Calculations on a two-atom system of uncharged Mg and Rh in free space (ΔE = E_pair − ΣE_atom, lowest electronic state identified) with scalar-relativistic LDA (remark: not checked against measurements) yield an E_int at R = 0.2 Å of 9882.2 eV, an E_int at R = 0.25 Å of 6058.7 eV, an E_int at R = 0.3 Å of 3957.7 eV, an E_int at R = 0.35 Å of 2735.9 eV, an E_int at R = 0.4 Å of 1966.8 eV and an E_int at R = 0.45 Å of 1422.4 eV. Calculations on a near-interface Si dangling bond backed by three Si, Si2N2O on Si(001) (1.0 Å into the Si from interface 2, total charge 0, reaction: Si• + H2 → Si-H + H) with RPBE (remark: one path at one site in one model; the released atom ends up bonded, not free; an end point may not be fully relaxed; the same calculation in HSE06 missed its lab check) yield a ΔEIS vs. DB⁰ + H2(g) of 0.93 eV, an ETS relative to neutral DB + H2(g) of 1.74 eV and a reaction energy from isolated reactants to isolated products of 1.51 eV. With B3LYP-D4/C-PCM, we obtain for the fourth transition state in the aqueous cleavage of the Si-O bond of Si(OH)F2-OSi(OH)3 (a cluster model of SiO2) by water (helped by H3PO4) (3 further explicit waters, etchant at 1 mol/L, associative path; at this point: Si-O breaks) a Si–O distance to the leaving group of 2.264 Å and an imaginary frequency magnitude of 114 cm^-1. With optB88-vdW//rev-vdW-DF2, we obtain for the decomposition C2H4* → CH2CH* + H* over Ni-terminated δ-Ni2Si(100), indexed with b < a < c (remark: the same calculation in rev-vdW-DF2 missed its lab check) an Ea from the adsorbed reactant of 1.02 eV and a saddle-point energy with respect to the gaseous reactant of -0.30 eV. With DFT (r2SCAN), we obtain for an O atom (bonded to 4 In; 3.75 Å from the defect) at an O vacancy holding one H (charge -1; as H on metal; the missing O was bonded to 3 In; nearest metals In at 1.8 Å, In at 2.0 Å, In at 2.5 Å, Zn at 2.6 Å and In at 3.6 Å) in amorphous In-Ga-Zn oxide (In:Ga:Zn = 3:1:1) (remark: not checked against measurements; a learned potential made the glass; metals trap two of the electrons, and in HSE06 such forms are almost never as stable as charge +1; without the cell's charged background, about 0.2 eV higher per unit of positive charge; with the core hole its sign may differ) an initial-state oxygen 1s core-electron binding energy minus its mean value in the film without defects of -0.22 eV and an O 1s binding energy shift in the initial-state approximation, relative to the same atom without the defect of -0.22 eV. With transition-state theory on rev-vdW-DF2//r²SCAN+rVV10 (no better than guessing on published processes), we obtain for the initial uptake of (cyclopentadienyl)tris(dimethylamido)hafnium after the inhibitor acetylacetone (enol) (100 Pa; a layer with a one-molecule gap in each cell wherever it stays) on clean copper (111) versus OH-terminated amorphous HfO2 (6.7 OH/nm²) (P_prec = 10 Pa) (remark: this method missed its lab check on sticking probabilities; first steps on ideal surfaces, not a film's selectivity; one patch of a glass that a learned potential made; this approach missed its lab check on selectivity; uptake on Cu(111) is rough; uptake on HfO2 is rough) a lg of the substrate-to-substrate uptake rate ratio, Cu(111) divided by HfO2, T = 150 °C of 17.8 and a lg of the substrate-to-substrate uptake rate ratio, Cu(111) divided by HfO2, T = 250 °C of 14.8. Calculations on the gas-phase ion-pair formation e⁻ + Ru(CO)3(OH2) → Ru(CO)2(OH2)⁻ + CO⁺ + e⁻ with r²SCAN-D4//ωB97X-D3(BJ) (remark: not checked against measurements) yield a thermochemical threshold Eth(0 K) of 14.66 eV. Calculations on the aqueous cleavage of the Zn-O bond of Zn(OH)(H2O)2-OSn(OH)3 (a cluster model of an oxide of In, Ga, Zn or Sn, such as IGZO or ITO) by HF (3 further explicit waters, etchant at 1 mol/L, a path on which the metal first binds the new group) with ωB97M-V/SMD//B3LYP-D4 (remark: this method missed its lab check; the metal has fewer neighbors than in many solids, so may react far more easily than its film; the metal may hold too few waters; ωB97M-V's barriers on metals are below measured ones; forms with a further bridge, which can be much lower, were left out) yield a gas-phase ΔEel part of the activation Gibbs energy at 25 °C of 63.7 kJ mol⁻¹, a ΔΔG‡_solv (continuum model, 25 °C) of -29.1 kJ mol⁻¹, a zero-point energy contribution to the Gibbs free energy of activation at 25 °C of 4.0 kJ mol⁻¹, a thermal enthalpy part of the Gibbs energy barrier at 25 °C of -3.2 kJ mol⁻¹ and a −TΔS contribution to ΔG‡ at 25 °C of 7.2 kJ mol⁻¹. With DFT (r2SCAN), we obtain for an In atom (bonded to 5 O; 2.56 Å from the defect) at interstitial H (charge -1; as H on metal; nearest metals Zn at 1.7 Å, In at 2.0 Å, In at 2.6 Å, Zn at 3.0 Å and Ga at 3.1 Å) in In-Ga-Zn oxide (amorphous, 1:2:1 metal atomic ratio) (remark: not checked against measurements; a learned potential made the glass; usually not the lowest form at this charge; without the cell's charged background, about 0.2 eV higher per unit of positive charge; with the core hole its sign may differ) an initial-state indium 1s core-electron binding energy minus its mean value in the film without defects of 0.02 eV and an In 1s binding energy shift in the initial-state approximation, relative to the same atom without the defect of -0.06 eV. Calculations on the gas-phase DEA pathway of FeF(CO)2 with FeF(CO)⁻ as the ionic fragment and CO as the neutral fragment with CCSD(T)//ωB97X-D3(BJ) (remark: not checked against measurements; a ground state's spin is unsure; spin-contaminated) yield a thermochemical threshold Eth(0 K) of -0.81 eV. Calculations on the transition state of the gas-phase oxidative addition Pt(CH3)2(cod) + H2 → PtH2(CH3)2(cod) (singlet path; cod: 1,5-cyclooctadiene) with ωB97X-D3(BJ) yield a H···H distance (breaking bond) of 1.10 Å, a Mayer bond-order index for the dissociating H-H bond of 0.43, a Pt-H distance (shorter forming bond) of 1.65 Å, a Pt-H Mayer bond order (shorter forming bond) of 0.54, a Pt-H distance (longer forming bond) of 1.67 Å and a Pt-H Mayer bond order (longer forming bond) of 0.48. With scalar-relativistic Hartree-Fock, we obtain for a two-atom system of uncharged Mg and Ca in free space (energy: CM frame, scattering: classical, potential: repulsive part, state: lowest found) (remark: not checked against measurements) a momentum transfer cross-section σmt at a collision energy of 100 eV of 3.31 Å², a momentum transfer cross-section σmt at a collision energy of 300 eV of 1.65 Å², a momentum transfer cross-section σmt at a collision energy of 1000 eV of 0.726 Å² and a momentum transfer cross-section σmt at a collision energy of 3000 eV of 0.306 Å². With r²SCAN+rVV10, we obtain for the band of the up-and-down vibration of H bonded to three Ru (one mode per cell) at the reacting site before the step NMe2* + H* → HNMe2 (earlier: HNMe2 dissociates at a bond to H) on Ru(0001) with no preadsorbed species (1.0 nm² surface cell) (remark: such values missed their lab check in r2SCAN+rVV10) a harmonic vibrational wavenumber ν̃ of 1129 cm^-1 and a harmonic frequency of the deuterated isotopologue (D replacing H) of 800 cm^-1. Calculations on the gas-phase reaction IrCp(CO)2 → Ir(CO)2 + Cp with CCSD(T)//PBE0-D3(BJ) (remark: not checked against measurements; spin-orbit coupling is treated only roughly) yield a bond dissociation energy at 298 K (as an enthalpy) of 401.2 kJ mol⁻¹. With optB88-vdW//rev-vdW-DF2, we obtain for the reaction cyclo[C(CHCH2)CHCHCHCH]* → cyclo[C(CHCH)CHCHCHCH]* + H* on Ir(111) (remark: not checked against measurements) an energy of reaction with all species adsorbed separately of 0.15 eV. With LAK, we obtain for La on Hf's site in a stack of amorphous HfO2 between TiN(001) electrodes with 5.2 more O per nm² (2.9 Å from the electrode's outer plane at interface 1, at a site bonded to 1 N + 7 O, 8.6×10¹³ per cm²) (remark: one site in one model; includes a wider rearrangement of the stack; only its sign was checked against measurements) an electron barrier shift (positive for an increase in effective work function) of -0.15 eV.